{"compound": "4H-SiC", "space_group": "P63mc", "system": "B on C's site next to F on C's site, 4H polytype, charge 0, on the C site with 4 Si at 1.89 Å", "method": "r²SCAN", "remark": "such values missed their lab check", "initial-state C 1s binding-energy shift from the perfect crystal (mean over 2 atoms 2.4 Å from the defect's centre) [eV]": -0.06, "initial-state C 1s binding-energy shift from the perfect crystal (one atom 3.1 Å from the defect's centre) [eV]": -0.14, "initial-state C 1s binding-energy shift from the perfect crystal (mean over 2 atoms 3.4 Å from the defect's centre) [eV]": 0.54, "initial-state C 1s binding-energy shift from the perfect crystal (one atom 3.8 Å from the defect's centre) [eV]": 0.16, "initial-state C 1s binding-energy shift from the perfect crystal (one atom 3.9 Å from the defect's centre) [eV]": 0.11}